- cluster of 5 Sb atoms on the clean Ti termination of TiN(111), prior to any reaction with the substrate: RPBE (remark: the same calculation in r2SCAN+rVV10 missed its lab check; a larger cell may hold a lower, longer shape; the slab's magnetism may be an artefact; the heaped form may be barely stable, or a saddle) energy of the heaped or upright form less the flat-lying form 4.49 eV
- Mo_4 cluster adsorbed on a freestanding MoS$_{2}$ monolayer with a top-side S vacancy concentration of 1/16, prior to any reaction with the substrate: rev-vdW-DF2 (remark: the same calculation in r2SCAN+rVV10 missed its lab check; rests on an intact structure that is metastable against reacting with the surface; the flat form isn't level) energy of the heaped or upright form less the flat-lying form -0.13 eV
- W cluster (n = 2) deposited on α-cristobalite SiO$_{2}$(101) with 4.9 Q³ (single) silanols per nm², prior to any reaction with the substrate: r²SCAN+rVV10 (remark: this method missed its lab check; may include a change of the surface itself; rests on an intact structure that is metastable against reacting with the surface) energy of the heaped or upright form less the flat-lying form -0.23 eV
- manganese cluster (n = 4) on a monolayer WSe$_{2}$ support, prior to any reaction with the substrate: HSE06+D3(BJ)//r²SCAN+rVV10 (remark: the same calculation in r2SCAN+rVV10 missed its lab check) energy of the heaped or upright form less the flat-lying form -0.13 eV
- Bi_2 on clean Ta-terminated θ-TaN(0001), prior to any reaction with the substrate: PBEsol (remark: the same calculation in r2SCAN+rVV10 missed its lab check) energy of the heaped or upright form less the flat-lying form 4.16 eV
- Au2/Ir(111), prior to any reaction with the substrate: r²SCAN+rVV10 (remark: this method missed its lab check) energy of the heaped or upright form less the flat-lying form 1.57 eV
- adsorbed silver cluster of 3 atoms on clean α-Al$_{2}$O$_{3}$(0001), prior to any reaction with the substrate: rev-vdW-DF2 (remark: the same calculation in r2SCAN+rVV10 missed its lab check; the flat form isn't level) energy of the heaped or upright form less the flat-lying form 0.16 eV
- a 4-atom Sn cluster on Ru(0001), unreacted with the surface: RPBE (remark: the same calculation in r2SCAN+rVV10 missed its lab check) energy of the heaped or upright form less the flat-lying form 1.19 eV